Computed values

formula  case  functional  result
gaseous In(OMe)3  name: trimethoxoindium  ωB97M-V without VV10//ωB97X-D3(BJ)  net dipole moment 0.02 D
gaseous GeH3(OtBu)  name: (tert-butoxy)germane  ωB97M-V without VV10//ωB97X-D3(BJ)  net dipole moment 1.17 D
free pair of neutral germanium and lead atoms  lowest electronic state found, positive if the Pb end is positive  scalar-relativistic r²SCAN  dipole moment μ at an interatomic distance of 0.8 Å -1.04 D; dipole moment μ at an interatomic distance of 0.9 Å -1.24 D; dipole moment μ at an interatomic distance of 1 Å -0.35 D; dipole moment μ at an interatomic distance of 1.1 Å 0.16 D; dipole moment μ at an interatomic distance of 1.2 Å 0.43 D; dipole moment μ at an interatomic distance of 1.3 Å 0.58 D
gaseous CClBrI  name: bromochloroiodomethyl radical  ωB97M-V without VV10//ωB97X-D3(BJ)  net dipole moment 0.42 D
gaseous [In(NEt2)3]2  -  PBE0-D3(BJ)  magnitude of the dipole moment 0.33 D; energy of the highest occupied molecular orbital -5.36 eV; calculated E_LUMO − E_HOMO 5.12 eV; ZPVE 2192.3 kJ/mol; standard molar entropy at 298 K 1071 J/(mol K); harmonic wavenumber of the strongest infrared band 3120 cm^-1
an isolated pair of neutral Tc and Ir atoms  lowest electronic state found, positive if the Ir end is positive  scalar-relativistic r²SCAN  dipole moment μ at an interatomic distance of 0.8 Å -2.71 D; dipole moment μ at an interatomic distance of 0.9 Å -2.73 D; dipole moment μ at an interatomic distance of 1 Å -2.85 D; dipole moment μ at an interatomic distance of 1.1 Å -0.99 D; dipole moment μ at an interatomic distance of 1.2 Å -0.36 D; dipole moment μ at an interatomic distance of 1.3 Å -0.21 D
gaseous AlCl3(PMe3)  -  PBE0-D3(BJ)  magnitude of the dipole moment 7.64 D; energy of the highest occupied molecular orbital -8.10 eV; calculated E_LUMO − E_HOMO 7.45 eV; ZPVE 313.9 kJ/mol; standard molar entropy at 298 K 471 J/(mol K); harmonic wavenumber of the strongest infrared band 548 cm^-1
gaseous Zn(C8H14NO2)2 (C8H14NO2 has SMILES CCCN=C(C)C=C([O-])OC)  from the crystal with space group P-1, 2 formula units per primitive cell  rev-vdW-DF2  permanent electric dipole moment (μ) 1.68 D; harmonic frequency of the softest vibrational mode 18 cm^-1; mean Zn-O bond length 1.987 Å; mean Zn-N bond length 1.964 Å
gaseous Mo(OH)2  name: dihydroxomolybdenum  ωB97M-V without VV10//ωB97X-D3(BJ)  net dipole moment 2.03 D
gaseous GaCl2(StBu)  name: (tert-butanethiolato)dichlorogallium  ωB97M-V without VV10//ωB97X-D3(BJ)  net dipole moment 3.38 D
gaseous PtH(CH3O)(CH3)2  -  ωB97X-D3(BJ)  net dipole moment 1.95 D
an isolated pair of neutral Ca and Co atoms  lowest electronic state found, positive if the Co end is positive  scalar-relativistic r²SCAN  dipole moment μ at an interatomic distance of 1.8 Å -3.66 D; dipole moment μ at an interatomic distance of 2 Å -3.97 D
gaseous YCp3(AsH3)  -  PBE0-D3(BJ)  magnitude of the dipole moment 2.22 D; energy of the highest occupied molecular orbital -5.48 eV; calculated E_LUMO − E_HOMO 4.76 eV; ZPVE 725.0 kJ/mol; standard molar entropy at 298 K 562 J/(mol K); harmonic wavenumber of the strongest infrared band 791 cm^-1
gaseous In(allyl)3  -  PBE0-D3(BJ)  magnitude of the dipole moment 1.74 D; energy of the highest occupied molecular orbital -6.00 eV; calculated E_LUMO − E_HOMO 4.49 eV; ZPVE 547.2 kJ/mol; standard molar entropy at 298 K 504 J/(mol K); harmonic wavenumber of the strongest infrared band 899 cm^-1
gaseous GeCl2(SMe2)  -  PBE0-D3(BJ)  magnitude of the dipole moment 5.03 D; energy of the highest occupied molecular orbital -7.04 eV; calculated E_LUMO − E_HOMO 5.90 eV; ZPVE 209.8 kJ/mol; standard molar entropy at 298 K 426 J/(mol K); harmonic wavenumber of the strongest infrared band 334 cm^-1
free pair of neutral arsenic and bromine atoms  lowest electronic state found, positive if the Br end is positive  scalar-relativistic r²SCAN  dipole moment μ at an interatomic distance of 0.6 Å 0.62 D; dipole moment μ at an interatomic distance of 0.7 Å 1.51 D; dipole moment μ at an interatomic distance of 0.8 Å 1.68 D; dipole moment μ at an interatomic distance of 0.9 Å 1.83 D; dipole moment μ at an interatomic distance of 1 Å 1.96 D; dipole moment μ at an interatomic distance of 1.1 Å 2.07 D
gaseous GaMe2(OtBu)  -  PBE0-D3(BJ)  magnitude of the dipole moment 1.37 D; energy of the highest occupied molecular orbital -7.32 eV; calculated E_LUMO − E_HOMO 6.92 eV; ZPVE 517.8 kJ/mol; standard molar entropy at 298 K 465 J/(mol K); harmonic wavenumber of the strongest infrared band 3131 cm^-1
gaseous TiMe2  name: dimethyltitanium  ωB97M-V without VV10//ωB97X-D3(BJ)  net dipole moment 2.20 D
gaseous TaCl5(C2H4)  -  PBE0-D3(BJ)  magnitude of the dipole moment 2.12 D; energy of the highest occupied molecular orbital -8.63 eV; calculated E_LUMO − E_HOMO 5.08 eV; ZPVE 158.9 kJ/mol; standard molar entropy at 298 K 473 J/(mol K); harmonic wavenumber of the strongest infrared band 362 cm^-1
gaseous MoO2(NH2)  name: amidodioxomolybdenum  ωB97M-V without VV10//ωB97X-D3(BJ)  net dipole moment 4.36 D
gaseous SiH3Cl  -  PBE0-D3(BJ)  magnitude of the dipole moment 1.29 D; energy of the highest occupied molecular orbital -9.04 eV; calculated E_LUMO − E_HOMO 8.58 eV; ZPVE 68.4 kJ/mol; standard molar entropy at 298 K 251 J/(mol K); harmonic wavenumber of the strongest infrared band 940 cm^-1
free pair of neutral niobium and rhenium atoms  lowest electronic state found, positive if the Re end is positive  scalar-relativistic r²SCAN  dipole moment μ at an interatomic distance of 1.4 Å -2.10 D; dipole moment μ at an interatomic distance of 1.5 Å -2.48 D; dipole moment μ at an interatomic distance of 1.6 Å -2.88 D; dipole moment μ at an interatomic distance of 1.8 Å -2.96 D; dipole moment μ at an interatomic distance of 2 Å -2.56 D
gaseous MgCl(OMe)  name: chloro(methoxo)magnesium  ωB97M-V without VV10//ωB97X-D3(BJ)  net dipole moment 1.69 D
gaseous Hf(NHSiH2NHSiH2CH3)(CH3O)(MeCp)2  -  ωB97X-D3(BJ)  net dipole moment 2.88 D